First-principles data

| Formula | Space group | Functional | Result |
|---|---|---|---|
| Ti4Cu | I4/mmm, No. 139 | DFT (PBEsol) | elastic stiffness coefficient c33 160.9 GPa; elastic stiffness coefficient c44 72.19 GPa; ħω_p (directional average) 3.101 eV; Drude ħω_p (ab-plane component) 3.310 eV; ħω_p,c 2.635 eV; ρ × λ (directional average) 13.19 10⁻¹⁶ Ω m² |
| LaPd4In2 | I4/mmm | DFT (PBEsol) | elastic stiffness coefficient c33 172.1 GPa; elastic stiffness coefficient c44 32.30 GPa; ν_VRH 0.371; longitudinal sound velocity vl (polycrystalline) 4.123 km s⁻¹; transverse elastic wave velocity in the polycrystal 1.867 km s⁻¹; θD from the mean sound velocity 236.0 K |